Computed values

r²SCAN predicts that stannite CuZn2GaSe4 has an electronic permittivity by r2SCAN of 7.67.